Computed values

Al₄Nb₃Ti (Pm) by r2SCAN -> mean distance from Ti to its 12 nearest neighbours 2.871 Å, mean distance from Nb to its 12 nearest neighbours 2.876 Å